Computed values

At the r²SCAN + transition-state theory with r²SCAN vibrations level, Al3Hf (I4/mmm) (0.2 at.% excess Hf, D022 structure) (remark: this method missed its lab check on diffusion in compounds; a lower path may exist) shows a diffusion activation energy Q of Hf in the c direction at 300 °C (net atomic transport, not tracer) of 3.37 eV, a log10 of the mass-transport (non-tracer) diffusion coefficient of Hf along the c axis in cm²/s at 100 °C of -48.4, a log10 of the mass-transport (non-tracer) diffusion coefficient of Hf along the c axis in cm²/s at 300 °C of -32.6, a log10 of the mass-transport (non-tracer) diffusion coefficient of Hf along the c axis in cm²/s at 400 °C of -28.2, a frequency factor D0 for net transport of hafnium along c, as distinct from tracer diffusion of 0.001 cm²/s and a ΔV* for Hf diffusion ∥ c (net transport, not tracer) of 0.78 atomic volumes.